Computed values

Nb<sub>2</sub>SeS (Cm) | r2SCAN | N(E) within ~0.4 eV of E<sub>F</sub>: 0.615 states/eV per atom | total energy with respect to the Pmm2 configuration with 25% unlike-atom pairs: -0.887 meV per atom
WAs (Cmcm), +3% biaxial (001) strain at constant perpendicular cell length | r2SCAN | N(E) within ~0.4 eV of E<sub>F</sub>: 0.540 states/eV per atom | E<sub>strain</sub>: 38.21 meV per atom | mean in-plane normal stress in the tension-positive convention: 11.89 GPa
Sr<sub>3</sub>Ta<sub>2</sub>TiO<sub>9</sub> (P-3m1), -2.4% strain along the [11-20] axis, no transverse cell relaxation | LDA | N(E) within ~0.4 eV of E<sub>F</sub>: 0.199 states/eV per atom | E<sub>strain</sub>: 7.919 meV per atom | uniaxial stress σ (positive in tension): -8.941 GPa
PbRuO<sub>3</sub> (P6<sub>3</sub>/mmc), in the BaRuO<sub>3</sub> lattice | PBEsol | N(E) within ~0.4 eV of E<sub>F</sub>: 0.603 states/eV per atom | near-E<sub>F</sub> spin polarization: -7.04 % | largest on-site spin moment: 1.020 μ_B
Al<sub>5</sub>InN<sub>2</sub>As<sub>4</sub> (P3m1) | PBEsol | N(E) within ~0.4 eV of E<sub>F</sub>: 0.113 states/eV per atom
TaPt3Se8 (C2/m), +0.8% uniaxial strain along [001] | rVV10 | N(E) within ~0.4 eV of E<sub>F</sub>: 0.350 states/eV per atom | E<sub>strain</sub>: 0.421 meV per atom | uniaxial stress σ (positive in tension): 0.651 GPa
SrCd<sub>6</sub>ZnAg<sub>3</sub> (Amm2) | r2SCAN | N(E) within ~0.4 eV of E<sub>F</sub>: 0.382 states/eV per atom
Cu<sub>2</sub>ZnPbTe<sub>4</sub> (Aem2), in the Cu<sub>2</sub>ZnGeTe<sub>4</sub> lattice | vdW-DF2 | N(E) within ~0.4 eV of E<sub>F</sub>: 0.412 states/eV per atom
Cr<sub>3</sub>PtAu<sub>4</sub> (P2/m) | r2SCAN | N(E) within ~0.4 eV of E<sub>F</sub>: 0.522 states/eV per atom | largest on-site spin moment: 3.830 μ_B
PtTiNb<sub>2</sub>S<sub>8</sub> (P3m1), at 4.5 GPa | GFN1-xTB (tight binding) | N(E) within ~0.4 eV of E<sub>F</sub>: 0.906 states/eV per atom
MoC (P63/mmc) | r2SCAN | N(E) within ~0.4 eV of E<sub>F</sub>: 0.355 states/eV per atom | G<sub>H</sub>: 222.6 GPa | E<sub>Hill</sub>: 552.0 GPa | Poisson's ratio (Voigt–Reuss–Hill average): 0.240 | longitudinal acoustic velocity (polycrystalline average): 8.712 km/s | transverse sound velocity v<sub>t</sub> of the polycrystalline aggregate: 5.094 km/s [experiment: MoC (hexagonal): Poisson's ratio = 0.204]
Ta<sub>11</sub>Cr (Cmmm), (100) in-plane biaxial strain of +0.8% | PBEsol | N(E) within ~0.4 eV of E<sub>F</sub>: 1.251 states/eV per atom | E<sub>strain</sub>: 1.837 meV per atom | mean in-plane normal stress in the tension-positive convention: 2.247 GPa
NiSbO<sub>2</sub> (C222<sub>1</sub>), spins antiparallel between neighbouring (100) planes | LDA | N(E) within ~0.4 eV of E<sub>F</sub>: 0.380 states/eV per atom | largest on-site spin moment: 0.828 μ_B
La<sub>2</sub>Ag<sub>3</sub>Al (Fmmm) | r2SCAN+rVV10 | N(E) within ~0.4 eV of E<sub>F</sub>: 0.720 states/eV per atom
CaTa<sub>7</sub>O<sub>9</sub> (P4/mmm) | r2SCAN | N(E) within ~0.4 eV of E<sub>F</sub>: 0.196 states/eV per atom | G<sub>H</sub>: 126.7 GPa | E<sub>Hill</sub>: 322.5 GPa | single-crystal elastic constant C11: 543.9 GPa | single-crystal elastic constant C12: 107.0 GPa | single-crystal elastic constant C13: 108.4 GPa
MnCoPt2Ni2 (P2) | PBEsol | N(E) within ~0.4 eV of E<sub>F</sub>: 1.435 states/eV per atom | largest on-site spin moment: 3.117 μ_B
CoNi<sub>2</sub>Cu<sub>3</sub>Al<sub>6</sub> (Pm) | BLYP | N(E) within ~0.4 eV of E<sub>F</sub>: 0.307 states/eV per atom | near-E<sub>F</sub> spin polarization: -2.49 % | largest on-site spin moment: 0.228 μ_B
Sr2YO3 (P-3m1), P3m1 order with 17% unlike pairs | SCAN+rVV10 | N(E) within ~0.4 eV of E<sub>F</sub>: 0.188 states/eV per atom
La<sub>2</sub>SbSe (Fd-3m) | mTASK | N(E) within ~0.4 eV of E<sub>F</sub>: 0.351 states/eV per atom
Hg5Zn2Te7 (R-3m) | r2SCAN (remark: doubtful) | N(E) within ~0.4 eV of E<sub>F</sub>: 0.467 states/eV per atom
Fe<sub>2</sub>InSi (P4/mmm), FM spin arrangement | TM | N(E) within ~0.4 eV of E<sub>F</sub>: 0.904 states/eV per atom | near-E<sub>F</sub> spin polarization: -43.07 % | largest on-site spin moment: 0.807 μ_B
Hf<sub>4</sub>NiGa (P4/mcc) | HSE06 | N(E) within ~0.4 eV of E<sub>F</sub>: 0.829 states/eV per atom
Y<sub>6</sub>PbGe<sub>3</sub>Si<sub>4</sub> (P1), (001) in-plane biaxial strain of -1.5% | r2SCAN | N(E) within ~0.4 eV of E<sub>F</sub>: 0.393 states/eV per atom | E<sub>strain</sub>: 5.699 meV per atom | mean in-plane normal stress in the tension-positive convention: -2.746 GPa
CrTa<sub>4</sub>NbB<sub>6</sub> (P2/m), in the CrTa<sub>4</sub>NbC<sub>6</sub> lattice | PBEsol | N(E) within ~0.4 eV of E<sub>F</sub>: 0.266 states/eV per atom | G<sub>H</sub>: 199.2 GPa | E<sub>Hill</sub>: 500.4 GPa | Poisson's ratio (Voigt–Reuss–Hill average): 0.256 | longitudinal acoustic velocity (polycrystalline average): 7.065 km/s | transverse sound velocity v<sub>t</sub> of the polycrystalline aggregate: 4.045 km/s
WPtNi<sub>4</sub>Si<sub>6</sub> (P4mm) | HSE06 | N(E) within ~0.4 eV of E<sub>F</sub>: 0.221 states/eV per atom
WTiSn<sub>2</sub>S<sub>8</sub> (C2/m) | r2SCAN | N(E) within ~0.4 eV of E<sub>F</sub>: 0.390 states/eV per atom
CrV2CN2 (Fmmm), -1% biaxial strain in the (001) plane | HSE06 | N(E) within ~0.4 eV of E<sub>F</sub>: 0.204 states/eV per atom | near-E<sub>F</sub> spin polarization: 12.46 % | largest on-site spin moment: 2.028 μ_B
BaSnCuSe<sub>3</sub> (P2<sub>1</sub>/m) | r2SCAN | N(E) within ~0.4 eV of E<sub>F</sub>: 0.439 states/eV per atom
Nb<sub>10</sub>V (C2/m) | PBEsol | N(E) within ~0.4 eV of E<sub>F</sub>: 1.418 states/eV per atom
Sn<sub>3</sub>Si<sub>4</sub>Ge<sub>7</sub> (R3m), R3m-type order, 29% pairs of dissimilar atoms | BLYP | N(E) within ~0.4 eV of E<sub>F</sub>: 0.063 states/eV per atom
GeIn2S2Te2 (Pmm2), at 0.5 GPa | HSE06 | N(E) within ~0.4 eV of E<sub>F</sub>: 0.189 states/eV per atom
AlTeS (P2<sub>1</sub>/c), in the InTeS lattice | LDA | N(E) within ~0.4 eV of E<sub>F</sub>: 0.218 states/eV per atom